Computed values

Q: What does r2SCAN give for rhombohedral Sr3DyRhO6 (R-3c, rhombohedral) (at T = 300 K)?
A: The 50% thermal conductivity accumulation frequency at 100 nm grain size is 81 1/cm and the 90% thermal conductivity accumulation frequency at 100 nm grain size is 197 1/cm.

Task: estimate the r2SCAN result for orthorhombic rhodium(III) oxide hydroxide (RhO(OH)) (Pmn21, orthorhombic) (at T = 600 K).
Answer: 50% thermal conductivity accumulation frequency at 100 nm grain size 156 1/cm and 90% thermal conductivity accumulation frequency at 100 nm grain size 255 1/cm

Task: estimate the r2SCAN result for half-Heusler HfRhSb (at T = 600 K).
Answer: 50% thermal conductivity accumulation frequency at 100 nm grain size 90 1/cm and 90% thermal conductivity accumulation frequency at 100 nm grain size 152 1/cm

Task: estimate the r2SCAN+rVV10 result for orthorhombic ZrGeTe4 (Cmc21, orthorhombic) (at T = 300 K).
Answer: 50% thermal conductivity accumulation frequency at 100 nm grain size 43 1/cm and 90% thermal conductivity accumulation frequency at 100 nm grain size 81 1/cm

Q: What does r2SCAN give for orthorhombic LiNdGeO4 (Pbcn, orthorhombic) (at T = 300 K)?
A: The 50% thermal conductivity accumulation frequency at 100 nm grain size is 73 1/cm and the 90% thermal conductivity accumulation frequency at 100 nm grain size is 209 1/cm.

Q: What does r2SCAN give for tetragonal CuIn2S4 (I-4, tetragonal) (at T = 300 K)?
A: The 50% thermal conductivity accumulation frequency at 100 nm grain size is 42 1/cm and the 90% thermal conductivity accumulation frequency at 100 nm grain size is 75 1/cm.

Task: estimate the r2SCAN result for tetragonal NiSi3P4 (I-42m, tetragonal) (at T = 300 K).
Answer: 50% thermal conductivity accumulation frequency at 100 nm grain size 122 1/cm and 90% thermal conductivity accumulation frequency at 100 nm grain size 228 1/cm

Task: estimate the r2SCAN result for Dy3NiAlS7 (P63) (at 300 K).
Answer: 50% thermal conductivity accumulation frequency at 100 nm grain size 44 1/cm and 90% thermal conductivity accumulation frequency at 100 nm grain size 110 1/cm

Q: What does r2SCAN give for Li2O (Fm-3m) (at 600 K)?
A: The 50% thermal conductivity accumulation frequency at 100 nm grain size is 265 1/cm and the 90% thermal conductivity accumulation frequency at 100 nm grain size is 483 1/cm.

Q: What does r2SCAN give for orthorhombic YMoN3 (Pmc21, orthorhombic) (at T = 300 K)?
A: The 50% thermal conductivity accumulation frequency at 100 nm grain size is 100 1/cm and the 90% thermal conductivity accumulation frequency at 100 nm grain size is 326 1/cm.

Q: What does r2SCAN give for tetragonal Ta2Co2GaSb (I-42d, tetragonal) (at T = 600 K)?
A: The 50% thermal conductivity accumulation frequency at 100 nm grain size is 81 1/cm and the 90% thermal conductivity accumulation frequency at 100 nm grain size is 172 1/cm.

Q: What does r2SCAN give for rhombohedral CaAl2O(BO3)2 (R-3c, rhombohedral) (at T = 600 K)?
A: The 50% thermal conductivity accumulation frequency at 100 nm grain size is 127 1/cm and the 90% thermal conductivity accumulation frequency at 100 nm grain size is 375 1/cm.

Task: estimate the r2SCAN+U result for triclinic Zn2V3O8 (P1, triclinic) (at T = 300 K).
Answer: 50% thermal conductivity accumulation frequency at 100 nm grain size 70 1/cm and 90% thermal conductivity accumulation frequency at 100 nm grain size 194 1/cm

Task: estimate the r2SCAN+rVV10 result for tetragonal Ca2Bi (I4/mmm, tetragonal) (at T = 600 K).
Answer: 50% thermal conductivity accumulation frequency at 100 nm grain size 49 1/cm and 90% thermal conductivity accumulation frequency at 100 nm grain size 191 1/cm

Task: estimate the r2SCAN result for Li2BeSiO4 (Pc) (at 600 K).
Answer: 50% thermal conductivity accumulation frequency at 100 nm grain size 138 1/cm and 90% thermal conductivity accumulation frequency at 100 nm grain size 291 1/cm

Task: estimate the r2SCAN result for monoclinic calcium pyroniobate (Ca2Nb2O7) (C2/m, monoclinic) (at T = 600 K).
Answer: 50% thermal conductivity accumulation frequency at 100 nm grain size 68 1/cm and 90% thermal conductivity accumulation frequency at 100 nm grain size 337 1/cm

Task: estimate the r2SCAN+rVV10 result for rhombohedral aluminium arsenite (AlAsO3) (R-3, rhombohedral) (at T = 300 K).
Answer: 50% thermal conductivity accumulation frequency at 100 nm grain size 102 1/cm and 90% thermal conductivity accumulation frequency at 100 nm grain size 314 1/cm

Q: What does r2SCAN give for CaAlGeF (P4/nmm) (at 300 K)?
A: The 50% thermal conductivity accumulation frequency at 100 nm grain size is 106 1/cm and the 90% thermal conductivity accumulation frequency at 100 nm grain size is 278 1/cm.

Task: estimate the r2SCAN result for trigonal LaPdSbO6 (P312, trigonal) (at T = 600 K).
Answer: 50% thermal conductivity accumulation frequency at 100 nm grain size 79 1/cm and 90% thermal conductivity accumulation frequency at 100 nm grain size 257 1/cm

Q: What does r2SCAN give for SrCu2(TeO3)2Cl2 (P21) (at 300 K)?
A: The 50% thermal conductivity accumulation frequency at 100 nm grain size is 40 1/cm and the 90% thermal conductivity accumulation frequency at 100 nm grain size is 132 1/cm.

Task: estimate the r2SCAN result for Mn7Pd9 (I4/mmm) (at 600 K).
Answer: 50% thermal conductivity accumulation frequency at 100 nm grain size 76 1/cm and 90% thermal conductivity accumulation frequency at 100 nm grain size 142 1/cm

Task: estimate the r2SCAN result for TbRhO3 (Pnma) (at 600 K).
Answer: 50% thermal conductivity accumulation frequency at 100 nm grain size 82 1/cm and 90% thermal conductivity accumulation frequency at 100 nm grain size 410 1/cm

Task: estimate the r2SCAN+rVV10 result for monoclinic Sr2ZnBiN (P21/m, monoclinic) (at T = 600 K).
Answer: 50% thermal conductivity accumulation frequency at 100 nm grain size 42 1/cm and 90% thermal conductivity accumulation frequency at 100 nm grain size 103 1/cm

Task: estimate the r2SCAN result for epsilon-Cu15Si4 (at T = 300 K).
Answer: 50% thermal conductivity accumulation frequency at 100 nm grain size 55 1/cm and 90% thermal conductivity accumulation frequency at 100 nm grain size 126 1/cm